DFT results

formula	system	method	remark	ε(+1/-2) − E_VBM, a-InGaZn4O7 [eV]	ε(0/-1) − E_VBM, a-InGaZn4O7 [eV]	energy from the 0/-1 transition level up to the amorphous InGaZn4O7 CBM [eV]	ε(0/-1) − E_VBM, a-HfO2 [eV]	energy from the 0/-1 transition level up to the amorphous HfO2 CBM [eV]
O interstitial near the amorphous HfO2/amorphous InGaZn4O7 interface	interface 2, 1.6 Å deep in a-HfO2, charge +2 bonded to 1 O, charge -2 bonded to 1 Hf + 1 In + 2 Zn	hybrid DFT (HSE06)	one site in one model; a metastable level; the defect moves or rebonds away from this site; its depth differs with its charge; this method missed its lab check	1.95	1.90	0.57	1.87	3.68